DFT results

HfNbAu (P4/nmm), (100) surface, 6.8 Å film
functional: DFT-HSE06
remark: doubtful: it includes the strain energy of another functional's geometry
surface formation energy: 2.23 J/m2

SrAgO2 (C2/m), (110) surface, 14.3 Å film
functional: DFT-r2SCAN
surface formation energy: 1.43 J/m2

YCuSe2 (P3m1), (11-20) face, 8.1 Å thin film
functional: DFT-PBEsol
surface formation energy: 0.65 J/m2

NbVCo2 (P4/mmm), (110) surface, 3.9 Å film
functional: DFT-r2SCAN
remark: doubtful: it includes the strain energy of another functional's geometry
surface formation energy: 2.50 J/m2

WAgCu (I4mm), (100) face, 10.9 Å thin film
functional: EAM (force field)
surface formation energy: 1.73 J/m2

In2AlSb3 (Cm), (010) surface, 5.8 Å film
functional: DFT-HSE06
remark: doubtful: it includes the strain energy of another functional's geometry
surface formation energy: 0.18 J/m2

VPd3 (Pm-3m), (111) face, 11.1 Å thin film
functional: r2SCAN+rVV10
surface formation energy: 1.95 J/m2

Zr2N2O (I4/mmm), (100) face, 10.0 Å thin film
functional: SevenNet-l3i5+D3(BJ) (machine-learned potential)
surface formation energy: 1.09 J/m2